formula  system  functional  remark  base-10 logarithm of the per-site net rate in s⁻¹ at 150 °C, assuming no competing reactions  base-10 logarithm of the per-site net rate in s⁻¹ at 250 °C, assuming no competing reactions  base-10 logarithm of the per-site net rate in s⁻¹ at 350 °C, assuming no competing reactions
clean TiN(100)  reaction Mo(CO)6 → Mo(CO)5* + CO* at a full inhibitor layer of thiophene (bound by thiophene → C4H3S* + ½ H2; 3.9 per nm²), less one molecule per cell,, in-plane cell area 1.78 nm², pressure of the gas 10 Pa  transition-state theory on r2SCAN+rVV10  not checked against measurements; other bonds change too; the inhibitors move aside, over an unknown barrier; the product can fall back, so it assumes a further step that takes 1 s; with estimated vibrations  -4.2  -6.4  -7.9
bare W(110)  reaction Mo(NtBu)2(NMe2)2 → Mo(NtBu)2(NMe2)* + NMe2* (Mo(NtBu)2(NMe2)2 = bis(tert-butylimido)bis(dimethylamido)molybdenum) at a full inhibitor layer of aniline (bound by aniline → C6H6N* + ½ H2; 2.7 per nm²), 1.48 nm² cell, gas at 10 Pa  transition-state theory on r2SCAN+rVV10  not checked against measurements; with estimated vibrations  -23.9  -20.6  -18.3
bare Cu(111)  reaction Si(OH)(OtBu)3 → C12H27O4Si* + H* (by O-H scission; Si(OH)(OtBu)3 = tris(tert-butoxy)(hydroxy)silane) at a full inhibitor layer of butanethiol (bound by BuSH → C4H9S* + ½ H2; 6.1 per nm²), 1.48 nm² cell, gas at 10 Pa  transition-state theory on optB88-vdW//r2SCAN+rVV10  not checked against measurements; a structure isn't fully relaxed; a surface atom is drawn up, over an unknown barrier; an inhibitor lifts off the surface, over an unknown barrier; from a constrained structure, not a true saddle; includes a rearrangement of the surface; the final products' energy is unknown; with estimated vibrations  -38.0  -31.1  -26.4
amorphous SiO$_2$ with 4.1 OH per 100 Å² of surface  reaction O-H* + HfCl4 → O-HfCl3* + HCl at a full inhibitor layer of (dimethylamino)dimethyl(octyl)silane (bound by SiMe2(nOct)(NMe2) + H* → SiC10H23* + C2H7N; 2.8 per nm²), less one molecule per cell,, in-plane cell area 1.45 nm², pressure of the gas 10 Pa  transition-state theory on r2SCAN+rVV10  not checked against measurements; an unconfirmed saddle; one patch of a glass that a learned potential made; the reference layer relaxed to a lower form; the separated products may be too high; the slab has a lower form; with estimated vibrations  1.4  1.0  0.8